Computed values

r²SCAN gives a Ga-on-Zn substitution (Ga_Zn) (site 2 of 2) in BeHgZn₂Te₄ (I4̄, No. 82) (on 1 of 10 sublattice sites) a unit-cell edge length a of 6.138 Å, a lattice parameter c of 12.22 Å, a doped-site bond distance d_avg, averaged over the 4 nearest neighbours of 2.795 Å and an atomic volume change ΔΩ/Ω_0 of 1.107 %.
r²SCAN predicts that a Ru-on-Rh substitution (Ru_Rh) in CrIr₂Rh (Ama2, No. 40) (on 1 of 8 sublattice sites) (remark: doubtful) has a unit-cell edge length a of 4.306 Å, a unit cell dimension b of 9.384 Å, a lattice parameter c of 5.409 Å, a doped-site bond distance d_avg, averaged over the 12 nearest neighbours of 2.675 Å and an atomic volume change ΔΩ/Ω_0 of 0.005 %.
r²SCAN gives Pt substituting for Cu in YbPdCu4 (F-43m) (1 in 16) a unit-cell edge length a of 7.022 Å, a doped-site bond distance d_avg, averaged over the 6 nearest neighbours of 2.544 Å and an atomic volume change ΔΩ/Ω_0 of 1.413 %.
r²SCAN predicts that GaAl₂N₃ (P31m, No. 157) has a unit-cell edge length a of 5.422 Å and a lattice parameter c of 5.059 Å.